{"formula": "OH-terminated amorphous SiO2 (4.1 OH nm⁻²)", "case": "reaction [C2H3O2]* + Hf(NMe2)4 → NMe2* + [C2H3O2]Hf(NMe2)3 (Hf(NMe2)4 = tetrakis(dimethylamido)hafnium) at a full inhibitor layer of acetic acid (bound by AcOH + OH* → C2H3O2* + H2O; 3.4 per nm²), less one molecule per cell,, at a gas pressure of 10 Pa, in a 1.45 nm² simulation cell", "xc": "transition-state theory on optB88-vdW//r2SCAN+rVV10", "remark": "not checked against measurements; an unconfirmed saddle; one patch of a glass that a learned potential made; the slab has a lower form; with estimated vibrations", "log10 of the first-order rate constant for reaction of the adsorbed species, in s⁻¹, at 250 °C": 9.3}
{"formula": "monoclinic HfO2", "sg": "P21/c", "case": "interstitial C, net spin 1 μB at charge +3 and 0 μB at charge +2, in a metastable form at charge +3", "xc": "DFT (r2SCAN)", "remark": "one charge is never the lowest (negative U); the host also self-traps holes; such barriers missed their lab check, and real ones can be far lower", "classical thermal barrier for hole capture from the 1D configuration-coordinate model, starting charge state +2 [eV]": 0.19}
{"formula": "Hf2Si2O5N2 (amorphous)", "case": "reaction Si-O + H2O → Si-OH + H-O of one molecule with one Si-O bond, attack on Si with 3 O and 1 N neighbours at one 1.64 Å bond chosen for a low-lying transition state, the departing O having 1 Si and 2 Hf neighbours at 90° and 138° to the bond", "xc": "PBE0-D3(BJ) on r2SCAN+rVV10 geometries", "remark": "barely checked against measurements; a learned potential made the glass; other bonds change too; probably about 0.2 eV too low, to judge by coupled cluster on molecules; the search is unsure in glasses with a metal; includes the molecule's move from another atom, where it may react more easily; the attacked bond doesn't fully break", "activation energy relative to the molecule's lowest-energy state next to the bond [eV]": 0.77}
{"formula": "gas-phase dissociative ionization e⁻ + Si(vinyl)Cl2 → SiCl2 + C2H3⁺ + 2 e⁻", "xc": "CCSD(T)//ωB97X-D3(BJ)", "remark": "not checked against measurements", "thermodynamic threshold energy at 0 K [eV]": 10.97}
{"formula": "(Sc, Ta) co-doped monoclinic Hf0.5Zr0.5O2 (P21/c) with 3.12% Sc and 3.12% Ta on the cation sites", "case": "fully relaxed, single Hf15Zr15ScTaO64 SQS", "xc": "HSE06 on r2SCAN+rVV10 geometries", "remark": "not checked against measurements", "energy relative to the polar o-phase (Pca2_1) [meV per formula unit]": -65.9}
{"formula": "gaseous Li(NEtMe)", "xc": "PBE0-D3(BJ)", "μ [D]": 5.07, "HOMO level [eV]": -4.19, "calculated HOMO–LUMO gap [eV]": 3.19, "ZPE correction to the electronic energy [kJ/mol]": 284.5, "standard molar entropy at 298 K [J/(mol K)]": 328, "harmonic wavenumber of the strongest infrared band [1/cm]": 2892}
{"formula": "Pt", "sg": "Fm-3m", "case": "free-standing 3.05 nm thick (110) film, 22 atomic layers", "xc": "r2SCAN on rescaled PBEsol geometries", "remark": "this method missed its lab check on elements' work functions", "work function Φ [eV]": 5.34}
{"formula": "cubic carbon (C)", "sg": "Fd-3m, No. 227", "case": "glide on (111) with slip vector 1/6[11-2], twinning GSFE path, glide set, starting from a crystal with an intrinsic stacking fault on the adjacent plane", "xc": "DFT (r2SCAN)", "remark": "not checked against measurements", "γus (normal relaxation only, referenced to perfect crystal) [mJ/m²]": 5997, "u_max/u_slip on the γ-line, with relaxation only perpendicular to the slip plane": 0.5, "ideal shear strength (atoms relaxed only normal to the slip plane) [GPa]": 136.37, "generalised planar fault energy at full slip, measured from the fault-free crystal, with relaxation restricted to the normal direction [mJ/m²]": 251}
{"formula": "tetragonal iridium dioxide (IrO2)", "sg": "P4_2/mnm, No. 136", "case": "W impurity, Δμi ≤ 0 and vacancy E_f ≥ 0 as the only bounds on the rich limits, no limits from other compounds", "xc": "DFT (r2SCAN)", "remark": "not checked against measurements", "activation energy for interstitial diffusion at equilibrium under Ir-rich conditions, referenced to the most stable site [eV]": 6.69, "activation energy for interstitial diffusion at equilibrium under O-rich conditions, referenced to the most stable site [eV]": 9.55}
{"formula": "Si-doped wurtzite AlN with Si on 18.8% of cation sites and charge-compensating vacancies on 6.25% of cation sites", "case": "0 GPa, one Al36Si9N48 quasirandom supercell, lowest of the unconstrained ferroelectric switching paths found, 48 formula units", "xc": "DFT (r2SCAN)", "remark": "not checked against measurements", "polarization switching barrier [meV per formula unit]": 74.9}
{"formula": "Mo(110) (clean surface)", "case": "reaction [C4H9S]* + MoOF4 → F* + [C4H9S]MoOF3* at a full inhibitor layer of butanethiol (bound by BuSH → C4H9S* + ½ H2; 5.9 per nm²), at a gas pressure of 10 Pa, in a 1.54 nm² simulation cell", "xc": "transition-state theory on rev-vdW-DF2//r2SCAN+rVV10", "remark": "not checked against measurements; from a constrained structure, not a true saddle; the adsorbed precursor is ionized, so this holds only at about one per cell; the top may be a constrained point on the way into the layer; with estimated vibrations", "log10 of the first-order rate constant for reaction of the adsorbed species, in s⁻¹, at 400 °C": 0.9}
{"formula": "short-circuited Rh(110)/Hf0.5Zr0.5O2(001)/Rh(110) capacitor with a polar Pca2_1 film", "case": "cation-ordered monodomain film of 8 cation layers, fcc Rh electrodes strained to the film lattice, sharp interfaces, P relative to cubic fluorite, layer index increasing along P", "xc": "r2SCAN+rVV10", "remark": "not checked against measurements", "layer-resolved out-of-plane cation–anion polar shift (cation layer 2) [Å]": 0.30, "layer-resolved out-of-plane cation–anion polar shift (cation layer 3) [Å]": 0.31, "layer-resolved out-of-plane cation–anion polar shift (cation layer 4) [Å]": 0.31, "layer-resolved out-of-plane cation–anion polar shift (cation layer 5) [Å]": 0.31, "layer-resolved out-of-plane cation–anion polar shift (cation layer 6) [Å]": 0.32, "layer-resolved out-of-plane cation–anion polar shift (cation layer 7) [Å]": 0.34}
{"formula": "hydrogen interstitial (H_i) in a-InGaZnO4 quenched at a rate of 3 K/ps", "case": "q = +1, hydroxyl site: O coordinated by Ga (1.88 Å), Zn (2.09 Å), Zn (2.39 Å), next O 2.02 Å away from H", "xc": "DFT (r2SCAN)", "remark": "a learned potential made the glass; this method's wavenumbers just missed their lab check", "ω(O-H), harmonic stretch [1/cm]": 3568, "r(O–H) [Å]": 0.974, "Bader charge of H [e]": 0.61}
{"formula": "hydrogenated amorphous silicon carbide (SiC:H) with 42% H (modelled as Si40C44H60)", "case": "one Ne atom, at one cell's bottleneck, in a ring of 11 Si and 11 C atoms, centred 1.62 Å from the nearest atom of the undisturbed glass, closest contact Ne to H 2.01 Å", "xc": "transition-state theory on r2SCAN+rVV10", "remark": "not checked against measurements; the glass is a bond-switching model; uncertain by an order of magnitude or more; a real film may be far more permeable", "cell-specific log10 permeability (mol/(m s Pa), dilute gas, T = 25 °C)": -28.8, "cell-specific log10 permeability (mol/(m s Pa), dilute gas, T = 200 °C)": -23.3, "cell-specific log10 permeability (mol/(m s Pa), dilute gas, T = 400 °C)": -20.4}
{"formula": "gas-phase dissociation PH(OMe) → P(OMe) + H", "xc": "ωB97M-V//ωB97X-D3(BJ)", "remark": "not checked against measurements", "bond dissociation energy (BDE) at 0 K [eV]": 3.16}
{"formula": "Bi-substituted GaAs (F-43m, 1.56% Bi occupancy on the As site, 3.4×10²⁰ cm⁻³)", "case": "neutral dopants arranged periodically, fixed undoped r2SCAN cell, without spin-orbit interaction", "xc": "LAK on r2SCAN geometries", "remark": "the same calculation in HSE06 missed its lab check", "calculated Δ(EC − EV) on doping for the host-like band edges [eV]": -0.054}
{"formula": "In-Ga-Zn oxide (amorphous, 2:2:1 metal atomic ratio)", "case": "O atom (bonded to 4 In at 2.10 to 2.65 Å), sample 7, generated by quenching, no defect introduced", "xc": "LAK on r2SCAN geometries", "remark": "such values missed their lab check; a learned potential made the glass", "C_Q(¹⁷O) [MHz]": 3.15}
{"formula": "orthorhombic hafnium monosilicide (HfSi)", "sg": "Pnma, No. 62", "case": "(201) face, outer planes as cut: Hf/Hf/HfSi/Si at depths of 0.0/0.1/0.7/1.4 Å, axes: 6.9 × 3.8 × 5.2 Å", "xc": "r2SCAN+rVV10//rev-vdW-DF2", "remark": "not checked against measurements", "γ_surf (at mid-range chemical potentials) [J/m^2]": 2.94}
{"formula": "W(110) (clean surface)", "case": "full inhibitor layer of 2,2,6,6-tetramethyl-3,5-heptanedione (enol) (bound by Hthd → C11H19O2* + ½ H2), A = 1.48 nm², θ = 1.3 molecules nm⁻²", "xc": "r2SCAN+rVV10", "remark": "this form may be reached only by further steps", "mean d(C-W) of the bonds to the surface [Å]": 2.31, "mean d(O-W) of the bonds to the surface [Å]": 2.14, "average Bader charge on each molecule's largest adsorbed fragment [e]": -2.05, "μ_cell(inhibited) − μ_cell(uninhibited), positive for the positive end outward [e Å]": 1.28}
{"formula": "CH3C(CH2)OH(a) → CH3C(CH)OH(a) + H(a) on the Ru(10-11) facet", "xc": "harmonic transition-state theory on rev-vdW-DF2", "remark": "this method missed its lab check on barriers", "200 °C forward rate constant, log10(k/s⁻¹)": 10.6, "300 °C forward rate constant, log10(k/s⁻¹)": 11.1, "400 °C forward rate constant, log10(k/s⁻¹)": 11.4, "log10 of the site-normalized backward rate constant in s⁻¹ at unit coverages, 300 °C": 5.8, "base-10 logarithm of the reactive sticking coefficient at 300 °C": 0.0}
{"formula": "clean Si(001)-2×1 with rebonded SB steps", "case": "reaction H2O(g) → OH* + H* (dissociative adsorption) at two neighbouring rebonded atoms at a step's foot (bare Si and bare Si), 4.73 nm² cell", "xc": "HSE06-D3(BJ)//r2SCAN+rVV10", "remark": "not checked against measurements; a structure isn't fully relaxed; its electronic state is in doubt; the steps were kept buckled, though a level form with spins is lower in some methods", "overall reaction energy, from the separated reactants to the product [eV]": -2.73}
{"formula": "OH⁻ + Rh(OH) fragmentation channel of gas-phase Rh(OH)2⁻", "xc": "ωB97M-V//ωB97X-D3(BJ)", "remark": "not checked against measurements", "reaction energy for dissociation at 0 K [eV]": 3.46}
{"formula": "gas-phase dissociative electron attachment e⁻ + TiMeCl3 → TiCl3⁻ + CH3", "xc": "CCSD(T)//ωB97X-D3(BJ)", "remark": "not checked against measurements; some of this molecule's thresholds have a large triples correction", "thermodynamic threshold energy at 0 K [eV]": 0.41}
{"formula": "the reaction NH3* + I* → NH2* + HI* on Ir(111)", "xc": "r2SCAN+rVV10//rev-vdW-DF2", "remark": "the same calculation in rev-vdW-DF2 missed its lab check; no saddle, and the path may rise further", "barrier along the proposed path, relative to the separately adsorbed reactants [eV]": 2.96}